Computed values

## TlTaF6 [R-3m]
SevenNet-l3i5 (machine-learned potential) results
bulk elastic modulus: 16 GPa

## Sc2CuAgSn2S6 [Cm]
DFT-PBEsol results
bulk elastic modulus: 42 GPa

## Ba3Se2Te [P-3m1]
DFT-PBEsol results
bulk elastic modulus: 37 GPa

## TaVNi6 [Cmmm]
PET-OMat-S (machine-learned potential) results
bulk elastic modulus: 209 GPa

## RbCdPBr3Cl3 [P1]
PET-OMAD-S (machine-learned potential) results
bulk elastic modulus: 5 GPa

## CaMg3Ge8 [R-3m]
DFT-PBEsol results
bulk elastic modulus: 55 GPa

## YNi4Cu [F-43m]
SevenNet-0 (machine-learned potential) results
bulk elastic modulus: 153 GPa

## RhCuAl4 [R-3m]
DFT-PBEsol results
bulk elastic modulus: 114 GPa